First-principles data

crystal & symmetry & case & theory & remark & result \\
\hline
ZrC & Fm-3m & Zn migration by the interstitial mechanism & RPBE on r2SCAN geometries & not checked against measurements & 3D migration barrier 1.42 eV; dissolution energy of Zn at the rate-limiting saddle point (reference: bulk zinc) 7.16 eV \\
gas-phase abstraction Rh(MeCp)(chd) + NH2 → Rh(cyclo[C(CH2)CHCHCHCH])(chd) + NH3 & - & chd: 1,3-cyclohexadiene & r2SCAN-D4//ωB97X-D3(BJ) & the same calculation in ωB97M-V missed its lab check on transition metals' reaction enthalpies & enthalpy change of the reaction at 298 K -70.2 kJ/mol \\
gaseous Co(NH2NH)(EtCp) & - & - & PW6B95-D3(BJ)//ωB97X-D3(BJ) & - & energy of the quartet relative to the doublet 24.5 kJ/mol \\
interstitially dissolved B in the subsurface region of RuAl(110) terminated by Al and Ru & - & 1.3 B atoms/nm², most stable site up to 2.15 Å deep & rev-vdW-DF2 & - & vertical offset of B above the highest atoms of the clean substrate -0.83 Å; nearest-neighbor B–Ru distance 2.06 Å; nearest-neighbor B–Al distance 2.08 Å; net charge on boron (Bader partitioning) -0.73 e \\
diamond-cubic Ge & Fd-3m & As on Ge's site next to a vacancy of Ge, at the measured lattice, charge 0, spin 1/2, about Cs symmetry, nucleus: Ge with 3 Ge at 2.47 to 2.48 Å, with the most spin & HSE & probably depends on the cell's size; sensitive to the k-mesh & spin density integrated over the atom's Voronoi cell 0.317 electrons; s-orbital spin population in the atom's PAW sphere 0.049 electrons; net p-electron spin within the atom's projector augmented-wave sphere 0.140 electrons; d-projected spin magnetization within the atom's PAW sphere -0.001 electrons \\
zinc-blende gallium(III) arsenide & F$\bar{4}$3m, No. 216 & Ga-Ga pair (Ga$_{\mathrm{As}}$–Ga$_{\mathrm{As}}$), charge -1, spin 1/2, about C1 symmetry, nucleus: Ga with 4 As at 2.44 to 2.46 Å, 6.13 Å from the atom with the most spin & HSE & sensitive to the k-mesh; the isotropic part lacks core polarization & isotropic hyperfine parameter a(⁶⁹Ga) 48.3 MHz; dipolar hyperfine coupling T(⁶⁹Ga) (A∥ = A$_{iso}$ + 2T) 10.0 MHz \\
a-SiO$_{2}$ with 4.1 surface OH sites per nm² & - & etch step (*O)SiF3 + Cl2(g) → *OCl + SiClF3(g) (Cl2 breaking the last Si-O back bond; once the site has reacted with 1 HF), at the Si that starts bonded to F at 1.56, F at 1.57, F at 1.58 and O at 1.59 Å, whose 1.59 Å bond breaks, 1.45 nm² cell & r2SCAN+rVV10 & one patch of a glass that a learned potential made; one site of one small amorphous model; the surface is metastable, as it has a lower form; so low a frequency is only rough & TS imaginary frequency (lower bound) 144 cm^-1 \\
tetragonal (P42/nmc) Hf0.5Zr0.5O2 with Pr on 6.25% of the cation sites and compensating vacancies on 1.56% of the O sites & - & stress-free, one quasi-random Hf15Zr15Pr2O63 cell & r2SCAN+rVV10 & the tetragonal cell is distorted, and is tetragonal only on average & ECN(Pr) 7.2; mean bond distance of Pr to its bonded neighbours 2.393 Å; ECN(Hf) 6.4; mean bond distance of Hf to its bonded neighbours 2.127 Å; ECN(Zr) 6.7; mean bond distance of Zr to its bonded neighbours 2.157 Å \\
gaseous Sb(CF3)2 & - & name: bis(trifluoromethyl)antimony & binary-encounter-Bethe (BEB) theory on G0W0 levels//ωB97X-D3(BJ) & not checked against measurements & k$_{ion}$ (Maxwellian electrons, k$_{BT}$ = 2 eV) 1.9e-16 m³/s; k$_{ion}$ (Maxwellian electrons, k$_{BT}$ = 3 eV) 1.6e-15 m³/s; k$_{ion}$ (Maxwellian electrons, k$_{BT}$ = 5 eV) 1.2e-14 m³/s; k$_{ion}$ (Maxwellian electrons, k$_{BT}$ = 10 eV) 7.1e-14 m³/s \\
bare tetragonal SrTiO3(001), SrO-ended & - & ordered monolayer of the amine C4H11N (R-NH2 → RNH2*, R = butyl) & r2SCAN+rVV10 on rev-vdW-DF2 geometries & not checked against measurements; a small difference, which magnifies errors & incremental reaction energy per added molecule (3.30 → 4.95 nm⁻², negative if exothermic) -1.0 eV \\
indium zinc oxide (amorphous, 1 In per 2 Zn) & - & O atom (bonded to 2 In and 2 Zn; 3.20 Å from the defect) at interstitial H (charge +1; as a hydroxyl; nearest metals Zn at 2.3 Å, Zn at 2.4 Å, In at 2.5 Å, Zn at 2.5 Å and Zn at 2.6 Å) & LAK on r2SCAN geometries & such values missed their lab check; a learned potential made the glass & ¹⁷O C_Q -1.74 MHz \\
dissociation of adsorbed SiH$_{3}$N(CH$_{3}$)$_{2}$ into SiH$_{2}$N(CH$_{3}$)$_{2}$* and H* on Si-terminated MoSi$_{2}$(112) (tetragonal phase) bearing 8.1 CO per nm² & - & 1.24 nm² cell & r2SCAN+rVV10//rev-vdW-DF2 & the same calculation in rev-vdW-DF2 missed its lab check on clean surfaces' barriers; the layer has a lower arrangement that the search missed; the surface itself rearranges; counts from the reactant's rearranged layer; the top may be too high, as its layer is in a higher form than the reactant's; may include a further rebuilding of the surface; only an estimate, as no saddle converged; it binds differently on the clean surface & coverage-induced shift of the transition-state energy from its clean-surface value, both relative to the gas phase 1.56 eV \\
theta-aluminium oxide & - & migration of the Fe interstitial, path: the lowest for long-range travel along one line, charge +1 & HSE & the supercell may bias an open shell's anisotropy; not checked against measurements & lowest eigenvalue of the saddle-point elastic dipole tensor relative to the orientation-averaged ground state (positive for lattice expansion) -4.9 eV; intermediate principal component of the activation elastic dipole, saddle point minus orientation-averaged ground state (positive if it expands the crystal) 0.6 eV; largest principal value of the saddle-point elastic dipole tensor relative to the orientationally averaged ground-state dipole tensor (positive for lattice expansion) 4.5 eV \\
SiH2(NEt2)2 adsorbed on hydroxylated β-Ga2O3(010), with 5.8 terminal OH and 5.8 bridging OH per nm² & - & coverage 0.49 per nm², reacted: split into SiC8H21N2 (on O) and H (on Ga), 1 Si-H bond opened & RPBE-D3//r2SCAN+rVV10 & not checked against measurements; other products may be lower & reaction energy for chemisorption from the gas, with reaction at the surface (negative = exothermic) -1.22 eV \\
amorphous InGaZnO$_{4}$ with an amorphous SiO$_{2}$ overlayer (model #2) & - & Si atom (bonded to 3 O at 1.62 Å and 1 N at 1.67 Å; bonded to the added N; 3.2 Å into the amorphous SiO2 from the interface) at an O vacancy with added N (charge -1; 1.7 Å into the amorphous SiO2 from the interface) in a stack & PBEsol ΔSCF on HSE06 geometries & atoms' shifts narrowly missed their lab check; one small model of the interface; the frozen core made Si's shifts 12% too large in test molecules & Si 2p BE shift (reference: mean peak position inside the amorphous SiO$_{2}$, defect absent) -1.30 eV; ΔE$_{init}$(Si 2p) relative to the mean binding energy inside defect-free a-SiO$_{2}$ -1.01 eV; Si 2p CLS, screening part (ref. mean line inside defect-free a-SiO$_{2}$) -0.29 eV \\
bare zinc-blende ZnS(110) & - & etch step F2(g) → F (on 1 S) + F (on 1 Zn) (F2 breaking its F-F bond), 1.22 nm² cell & rev-vdW-DF2//r2SCAN+rVV10 & not checked against measurements & E(product) − E(separated reactants) -3.28 eV \\
bare Ir(111) & - & band of the bend of CH bonded to two C and Ru (mixed with the C-C stretch of CH bonded to two C and Ru; the 3rd highest in wavenumber of 6 such; 2 modes per cell) at the reacting site after the step RuCp2 → Ru(C5H5)* + C5H5*, 1.0 nm² cell & rev-vdW-DF2 & not checked against measurements; the product may have lower forms & I$_{IR}$ per cell (E ⊥ surface) 0.6 km/mol \\
cyclo[CH$_{2}$CH$_{2}$CH$_{2}$CH$_{2}$CH$_{2}$] on the Al-terminated D0₂₃-ZrAl$_{3}$ (110) facet & - & - & r2SCAN+rVV10//rev-vdW-DF2 & the same calculation in rev-vdW-DF2 missed its lab check & energy of adsorption (negative = exothermic) -0.38 eV; formation energy with CH$_{4}$(g) and H$_{2}$(g) as reference states 3.55 eV \\
abstraction Ta(CH$_{3}$)$_{3}$Cl$_{2}$(g) + CH$_{3}$(g) → Ta(CH$_{2}$)(CH$_{3}$)$_{2}$Cl$_{2}$(g) + CH$_{4}$(g) & - & - & ωB97X-D3(BJ) & - & S(products) − S(reactants) at 298 K and 1 bar 7.6 J/(mol K); zero-point energy correction to the reaction enthalpy 5.2 kJ/mol \\
BAs & F-43m & under a constant hydrostatic pressure of 4 GPa, in shear on (111) along [11-2], other stresses relaxed, stress and strain counted from the hydrostatic state & r²SCAN & - & enthalpy change on shearing to 21% strain at constant pressure 186.2 meV per atom; enthalpy change on shearing to 24.5% strain at constant pressure 240.5 meV per atom; enthalpy change on shearing to 28% strain at constant pressure 298.0 meV per atom; enthalpy change on shearing to 31.5% strain at constant pressure 357.6 meV per atom; enthalpy change on shearing to 35% strain at constant pressure 418.8 meV per atom; enthalpy change on shearing to 38.5% strain at constant pressure 481.0 meV per atom \\
clean Al(111) & - & F atom (bonded to Al of the surface; one of 2 alike) of reacted XeF2 (split into Xe (with no bond to the surface) and 2 × F (on Al)), coverage 0.91 per nm² & r2SCAN on r2SCAN+rVV10 geometries & other products may be lower & Bader effective charge of fluorine in the ground state -0.89 e; atoms-in-molecules (AIM) charge on F with the core vacancy present and its charge counted -0.08 e; core-hole-induced increase in the adsorbate's Bader electron count (overestimates CT) 0.22 \\
bixbyite indium sesquioxide & - & substitutional Te on the O site (Te$_{\mathrm{O}}$), net spin 1 μB at charge +1 and 0 μB at charge 0 & DD-r2SCAN + one-dimensional multiphonon theory with HSE06 coupling & one charge is never the lowest (negative U); the host also self-traps holes; from an extrapolated curve; depends on where the coupling is taken; such values missed their lab check badly, and real capture can be far faster & hole capture cross section by direct multiphonon emission at room temperature for the defect in charge state 0 2.8e-23 cm² \\
Pb$_{2}$ZrTiO$_{6}$ (lead zirconate titanate 50/50) & R3m, No. 160 & substitutional Li on the Pb site (Li$_{\mathrm{Pb}}$), on the 3a site with 9 O neighbours at a mean 2.77 Å & DD-RSH-CAM & this charge state isn't settled & d$_{min}$(Li–O), q = +3 1.94 Å; Li off-site displacement, q = +3 0.49 Å; d$_{min}$(Li–O), q = +2 1.92 Å; Li off-site displacement, q = +2 0.70 Å; d$_{min}$(Li–O), q = -1 1.93 Å; Li off-site displacement, q = -1 0.71 Å \\
solid Mo(C5H4tBu)2H2 & - & molecular crystal, space group P-1, 2 formula units per primitive cell & r2SCAN-D4//rev-vdW-DF2 & the same calculation in rev-vdW-DF2 missed its lab check on differences between like compounds & solid-to-gas enthalpy change at 298 K 102.1 kJ/mol \\
rutile stannic oxide & P4$_{2}$/mnm, No. 136 & substitutional Ir on the Sn site (Ir$_{\mathrm{Sn}}$), charge +2, spin 1/2, about D2h symmetry, nucleus: Sn with 6 O at 2.04 to 2.24 Å, 3.77 Å from the atom with the most spin, mean of 4 alike & r2SCAN on HSE06 geometries & the isotropic part lacks core polarization & a$_{iso}$(¹¹⁹Sn) -0.28 MHz; A$_{dip}$(¹¹⁹Sn) (A∥ = A$_{iso}$ + 2A_dip) -4.27 MHz \\
La$_{2}$Si$_{2}$O$_{7}$ glass & - & reaction La-O + NH3 → La-NH2 + H-O of one molecule with one La-O bond, at one 2.16 Å bond picked for a low transition state and for a low product, with the attacked La bonded to 6 O, and the leaving O to 3 La at angles of 127° and 138° to the bond & r2SCAN+rVV10 & a learned potential made the glass; rough, as the saddle's unstable mode wasn't resolved; the attacked bond doesn't fully break & zero-point correction to E$_{TS}$, with the free gas and the empty glass as reference 0.00 eV \\
a-HfO$_{2}$ surface, F surface density 6.7 nm⁻² & - & ligand transfer F* + GaCl3 → Cl* + GaFCl2, which hands Cl to a top Hf atom (originally bonded to 5 F and 1 O), 1.19 nm² cell & HSE06-D3(BJ)//r2SCAN+rVV10 & not checked against measurements; one patch of a glass that a learned potential made; the surface is metastable, as it has a lower form & energy of the most stable bound state found, relative to the separated reactants -1.83 eV; energy of the separated products relative to the most strongly bound state found 2.40 eV \\
gas-phase dissociative ionization e⁻ + SiCl3(hfac) → SiCl3⁺ + hfac + 2 e⁻ & - & hfac: hexafluoroacetylacetonato & ωB97M-V//ωB97X-D3(BJ) & not checked against measurements & thermochemical threshold at 0 K 12.05 eV \\
TiSi$_{2}$ (titanium disilicide) & Cmcm, No. 63 & free-standing [100] nanowire (d = 0.78 nm), 12 atoms per repeat, as Ti4Si8 & RPBE on rescaled r2SCAN geometries & this method missed its lab check on elements' work functions & electron work function 4.01 eV \\
hydroxylated hexagonal La2O3(0001), with 10.0 OH per nm² & - & surface O atom (bonded to H and 2 La, and to C of the adsorbate; donating an H bond to O; 0.1 Å above the adsorbate-free surface's top heavy atom) beside intact adsorbed HCOOH, coverage 0.83 per nm² & PBEsol ΔSCF on r2SCAN+rVV10 geometries & its lab check passed, but had no case like this; one of several forms of this termination; the surface is metastable, as it has a lower form; the substrate's O line converged slowly; at best metastable, as a reacted form is lower; a bond of the surface opens; a little less sure, as it converged slowly & ΔBE(O 1s) vs. the substrate peak 3.77 eV \\
w-aluminium nitride & - & Be-Ge pair (Be$_{\mathrm{Al}}$–Ge$_{\mathrm{Al}}$), charge -1, spin 1/2, about Cs symmetry, nucleus: Al with 4 N at 1.89 to 1.90 Å, 5.19 Å from the atom with the most spin, mean of 2 alike & DD-PBE0 on HSE06 geometries & this charge is never the stable one; rough, as it's sensitive to the k-mesh; the isotropic part lacks core polarization & isotropic hyperfine parameter a for ²⁷Al 20.4 MHz; ²⁷Al anisotropic hyperfine constant b (A∥ = a + 2b) 0.50 MHz \\
O-deficient t-ZrO$_{2}$ (P42/nmc) with 3.12% of O sites vacant and uncompensated & - & clamped to the polar phase's (001) plane at 0% biaxial strain, in its own lowest orientation, Zr32O62 cell & r²SCAN & the same calculation in r2SCAN+rVV10 missed its lab check & energy above the polar Pca2_1 film 27.5 meV per formula unit \\